Calculated properties

Hf3Pt2SSe9 (space group P3m1), -1% uniaxial strain along [1-100]
functional: r2SCAN+rVV10
ΔE vs. the undeformed cell: 0.946 meV per atom
σ (uniaxial, tension positive): -1.266 GPa

RbGeSbBr6 (space group P312), +2% uniaxial strain along [0001]
functional: SevenNet-l3i5 (machine-learned potential)
ΔE vs. the undeformed cell: 0.320 meV per atom
σ (uniaxial, tension positive): 0.121 GPa

monoclinic Au2HgSiS3Te (space group Cm, #8), (001) plane strained biaxially by +0.75%
functional: B3PW91
ΔE vs. the undeformed cell: 0.248 meV per atom
avg. in-plane stress (+ = tension): 0.280 GPa

TeS2 (space group P-3m1), -1.5% biaxial strain in the (0001) plane
functional: r2SCAN+D3(BJ)
ΔE vs. the undeformed cell: 4.380 meV per atom
avg. in-plane stress (+ = tension): -1.939 GPa

CsPb2F5 (space group I4/mmm), +0.8% uniaxial strain along [100]
functional: r2SCAN+rVV10+SOC
ΔE vs. the undeformed cell: 0.276 meV per atom
σ (uniaxial, tension positive): 0.596 GPa

monoclinic KNa2TlBrCl3 (space group Pm, #6), (001) plane strained biaxially by +3%
functional: r²SCAN
ΔE vs. the undeformed cell: 4.373 meV per atom
avg. in-plane stress (+ = tension): 0.808 GPa

CuPN2 (space group I-42d), +0.8% uniaxial strain along [001]
functional: GGA-PBEsol
ΔE vs. the undeformed cell: 0.395 meV per atom
σ (uniaxial, tension positive): 1.772 GPa

tetragonal ordered Ga0.2Al0.8P (space group I-4, #82), (110) plane strained biaxially by -0.5%
functional: r²SCAN
ΔE vs. the undeformed cell: 0.539 meV per atom
avg. in-plane stress (+ = tension): -0.846 GPa